DFT results

Calculations on Ag2SiO3(O2) (No. 4) with r2SCAN yield a formation energy per atom of -1.12 eV/atom.
Calculations on IrV2O5 (Pm) with r2SCAN+U yield a formation energy per atom of -1.97 eV/atom.
With r2SCAN+U, we obtain for Li4SrLa15Co4O32 (No. 5) a formation energy per atom of -3.14 eV/atom.
With r2SCAN, we obtain for cobalt chromite spinel a formation energy per atom of -2.13 eV/atom. In the lab, it shows a formation enthalpy of -1432.2 kJ/mol (spinel, 298 K).
Calculations on cobalt silver tin germanide (CoAgSnGe2) (No. 152) with r2SCAN yield a formation energy per atom of 0.16 eV/atom.
With r2SCAN+U, we obtain for SrFeSi2O6 (No. 2) a formation energy per atom of -2.89 eV/atom.
Calculations on MgW2CoP4 (P3m1) with r2SCAN+rVV10 yield a formation energy per atom of -0.48 eV/atom.
Calculations on magnesium hafnium nitride (Mg4HfN4) (No. 12) (nonmagnetic calculation) with r2SCAN yield a formation energy per atom of -1.16 eV/atom.
Calculations on Ag3GaI4 (Cmcm) with r2SCAN yield a formation energy per atom of -0.33 eV/atom.
Calculations on nickel palladium telluride (Ni2Pd6Te) (No. 71) with r2SCAN yield a formation energy per atom of -0.05 eV/atom.
Calculations on iron aluminum germanide (Fe2AlGe) (No. 225) with r2SCAN yield a formation energy per atom of 0.04 eV/atom.
With r2SCAN+rVV10, we obtain for ruthenium vanadium oxide (RuV2O7) (No. 12) a formation energy per atom of -2.10 eV/atom.
Calculations on BaRh2SiS6 (No. 12) with r2SCAN yield a formation energy per atom of -0.95 eV/atom.
Calculations on isokite (CaMg(PO4)F) with r2SCAN yield a formation energy per atom of -3.23 eV/atom.
With r2SCAN, we obtain for silver orthovanadate (No. 160) a formation energy per atom of -1.21 eV/atom.
Calculations on silver nickel niobium oxide (Ag3NiNbO5) (No. 2) with r2SCAN+U yield a formation energy per atom of -1.36 eV/atom.
With r2SCAN+rVV10, we obtain for Cr4Sb2P3 (No. 12) a formation energy per atom of -0.30 eV/atom.
Calculations on La2AlO4 (P21/c) with r2SCAN yield a formation energy per atom of -3.30 eV/atom.
With r2SCAN+rVV10, we obtain for hafnium disulphide (No. 186) a formation energy per atom of -1.80 eV/atom.
With r2SCAN, we obtain for silver difluoride (No. 24) a formation energy per atom of -1.25 eV/atom. Experimentally, AgF2 (Pbca) has a formation enthalpy of -360 kJ/mol (298 K).
With r2SCAN, we obtain for CaBi2SiO6 (No. 62) a formation energy per atom of -2.25 eV/atom.
Calculations on Rh2Si3Bi (No. 11) with r2SCAN yield a formation energy per atom of -0.38 eV/atom.
Calculations on calcium hafnium germanide (Ca3Hf2Ge) (No. 59) with r2SCAN yield a formation energy per atom of -0.29 eV/atom.
With r2SCAN+rVV10, we obtain for mercury beryllium selenide (Hg7BeSe8) (No. 111) a formation energy per atom of -0.30 eV/atom.
With r2SCAN+rVV10, we obtain for Mg3BiAs2P (P63mc) a formation energy per atom of -0.50 eV/atom.
With r2SCAN+rVV10, we obtain for scandium indium sulfide (ScIn3S6) (No. 115) a formation energy per atom of -1.12 eV/atom.
With r2SCAN, we obtain for Ti2Co2NiCuZnIn (P4/nmm) a formation energy per atom of -0.29 eV/atom.
With r2SCAN, we obtain for Zn2Ga2O5 (R3m) a formation energy per atom of -1.83 eV/atom.
With r2SCAN, we obtain for strontium ruthenium silicide (SrRu2Si) (No. 11) a formation energy per atom of -0.39 eV/atom.
Calculations on Cs3(CN)2Cl (No. 164) with r2SCAN yield a formation energy per atom of -0.84 eV/atom.
With r2SCAN, we obtain for manganese rhodium boride (MnRhB) (No. 38) a formation energy per atom of -0.39 eV/atom.
Calculations on rubidium auride (No. 194) with r2SCAN yield a formation energy per atom of -0.24 eV/atom.